DFT results

[r2SCAN molecular dynamics] Br-modified hydroxylated m-HfO2(-111) (2.3 terminal + 2.3 bridging OH/nm², 3.1 OH/nm² replaced by Br), recoil ejection of HfBr from the surface, kick along the outward normal to the group HfBr as a whole with ligands that it shared with its neighbours, which has 5 Hf-O, 1 Hf-Br and 1 Br-Hf bonds to the surface and whose Hf lies 2.05 Å below the highest atom, 1.31 nm² cell at 0 K (remark: not checked against measurements): outward kinetic energy left to the HfBr2O once it has escaped (estimated after a recoil of 23.82 eV) = 0.75 eV, outward kinetic energy left to the HfBr2O once it has escaped (estimated after a recoil of 25.54 eV) = 2.39 eV, outward kinetic energy left to the HfBr2O once it has escaped (estimated after a recoil of 29.76 eV) = 5.95 eV